film of rhombohedral LaAlO3(11-20) on cubic BN(110) / r2SCAN+rVV10 with HSE06 band edges / ΔEv (LaAlO3 relative to BN) -1.89 eV / ΔEc (LaAlO3 relative to BN) -2.43 eV
film of sulvanite-type Cu3TaTe4(100) on monoclinic Ga2O3(100) / r2SCAN+rVV10 with HSE06 band edges / ΔEv (Cu3TaTe4 relative to Ga2O3) 3.15 eV / ΔEc (Cu3TaTe4 relative to Ga2O3) 0.61 eV
NaTaO3/NaxAg1−xNbO3 (x = 0.5) interface grown on SrTiO3(001) / a dielectric-dependent hybrid+SOC (remark: this method failed a lab check: barrier for electrons) / ΔEc (Na0.5Ag0.5NbO3 relative to NaTaO3) -0.937 eV
F-43m SiC(110) on P41212 TeO2(101) / r2SCAN+rVV10 / separation work 1.73 J/m^2 / shortest distance across the interface 1.67 Å / dipole-induced potential shift at the interface 0.83 eV
orthorhombic SrZrO3(010) on a β-Mo2N(001) substrate / r2SCAN+rVV10 (remark: this method missed its lab check) / bulk static εzz of the film material (z along the film normal) 36.0 / bulk ε∞,zz of the film material (z along the film normal) 4.25
Ag(111) coating on BaSO4(100) / r2SCAN+rVV10 (remark: this method failed a lab check: a work of adhesion's change between two substrates) / ideal work of separation (W_sep) 0.38 J/m^2 / work of adhesion (lesser of the work of separation and twice the metal surface energy) 0.38 J/m^2 / contact angle θ 134 °
Ir on In2AsP(110) / DFT-r2SCAN / specific interfacial energy 0.81 J/m^2
AlB2-type YSi2(10-10) on a monoclinic HfO2(111) substrate / r2SCAN+rVV10 (remark: this method failed a lab check: work of separation) / separation work 0.87 J/m^2
PtBi2 on top of AlN(0001) / DFT-r2SCAN / specific interfacial energy 2.32 J/m^2
P63/mmc Ti3SiC2(0001) on I4/mmm Pr2O2Te(103) / r2SCAN+rVV10 (remark: this method failed a lab check: work of separation) / separation work 2.09 J/m^2
ferroelectric orthorhombic ZrO2(100) on a rhombohedral Ge4As2Te7(0001) substrate / r2SCAN+rVV10 / separation work 0.18 J/m^2 / shortest distance across the interface 3.07 Å / dipole-induced potential shift at the interface 0.28 eV
trigonal Ca(OH)2(0001) on a hexagonal Co(0001) substrate / r2SCAN+rVV10 (remark: this method missed its lab check) / static relative permittivity of the film normal to the interface 4.30
Fm-3m YN(100) on R-3m KBiS2(11-20) / r2SCAN+rVV10 / separation work 0.58 J/m^2 / shortest distance across the interface 2.32 Å / dipole-induced potential shift at the interface -0.18 eV
a-Si0.7Zr0.3O2/ML MoS2 / dielectric-dependent PBE0 (remark: a learned potential made the glass; this method failed its lab check) / theoretical dielectric film band gap (Eg) 8.191 eV
tetragonal Zr3Si(110) on a cubic GaN(110) substrate / r2SCAN+rVV10 / shortest distance across the interface 2.04 Å / dipole-induced potential shift at the interface -0.84 eV
film of CaMo on a-HfSiO4 / DFT-r2SCAN (remark: a learned potential made the glass; this method failed a lab check: effective work function on HfO₂) / gate electrode EWF 3.842 eV